monoclinic SbN$_2$S$_2$ in C2/m, monoclinic
functional: r2SCAN+D3(BJ)
average DOS within approximately ±0.4 eV of the Fermi level: 0.348 states/eV per atom
maximum phonon frequency at Γ (simulation cell): 2407 1/cm